First-principles data

Calculations on Al7NSb6 in I-4m2 with MS0 yield a V/N of 25.8 Å³/atom. Calculations on B<sub>2</sub>In<sub>3</sub>N<sub>4</sub>P in #119 with GGA-PBEsol yield a formation energy of 0.02 eV/atom. Calculations on Ba3Mg2Cu2Bi4 in P-3m1 (+2% biaxial strain in the (0001) plane, other dimensions held) with B1WC (remark: doubtful: the run may have ended in a false, metastable or unconverged electronic or spin state) yield a calculated minimum direct band gap of 0.347 eV. Calculations on Ga<sub>2</sub>B<sub>5</sub>N<sub>6</sub>P in #160 (+2% biaxial strain in the (0001) plane, other dimensions held) with r²SCAN yield a mean distance to the closest neighbouring atom of 1.648 Å, a d<sub>min</sub>(B–first shell) of 1.508 Å and a first-shell B bond distance (max.) of 1.760 Å. With PET-OMat-S (machine-learned potential), we obtain for MnCu2Pt2Pd4 in Imm2 a bulk modulus K of 140 GPa. Calculations on InGaB<sub>2</sub>As<sub>4</sub> in #8 (at 5 GPa) with SCAN yield a V/N of 17.9 Å³/atom. Calculations on C<sub>18</sub>H<sub>14</sub>O<sub>2</sub>Te<sub>2</sub> in #2 with r2SCAN+D3(BJ) yield a formation energy of 0.00 eV/atom. With GGA-PBEsol, we obtain for TiBi<sub>2</sub>FeO<sub>6</sub> in #148 (-3% biaxial strain in the (0001) plane) a V/N of 11.8 Å³/atom. Calculations on SrZrN<sub>2</sub> in #122 with optB88-vdW yield a calculated minimum direct band gap of 2.447 eV. With PET-OMat-S (machine-learned potential), we obtain for In2B2NAs3 in Amm2 (at 9 GPa) a V/N of 16.1 Å³/atom. With SOGGA, we obtain for C4H5N3O2 in P1 a hole conductivity effective mass (directional harmonic mean) of 1.763 mₑ. Calculations on Re<sub>3</sub>Se<sub>2</sub>Te<sub>4</sub> in #187 with vdW-DF2 yield a DOS within ~0.2 eV of E<sub>F</sub> of 0.963 states/eV per atom, a spin polarisation of the electronic states near the Fermi level of 15.51 % and a largest single-site spin moment (m<sub>max</sub>) of 0.512 Bohr magnetons. Calculations on In2W3O12 in Pbcn with HSE yield a calculated bandgap energy of 6.15 eV. With r²SCAN, we obtain for RbSeO<sub>2</sub>F in #11 (-0.8% biaxial strain in the (001) plane) (remark: doubtful) a hole conductivity effective mass (directional harmonic mean) of 3.870 mₑ. Calculations on Rb<sub>2</sub>PdF<sub>3</sub>Cl in #38 with GGA-PBEsol (remark: doubtful) yield a hole conductivity effective mass (directional harmonic mean) of 2.131 mₑ. Calculations on Mo<sub>5</sub>Al<sub>2</sub>C<sub>3</sub> in #166 with r²SCAN yield a D<sub>calc</sub> of 7.414 g cm⁻³, a mean distance to the closest neighbouring atom of 2.244 Å, a lattice parameter along the a axis of 3.035 Å, a c lattice constant of 47.99 Å and an average Mo-site bond length (first coordination sphere) of 2.133 Å.